Simulation summary

Within r²SCAN+rVV10, tetragonal Bi2Mg5Se2 (No. 122) is found to have a volume of 28 Å3/atom.

Within HSE, hexagonal V3Pb4AgO12 (No. 173) is found to have a volume of 17 Å3/atom.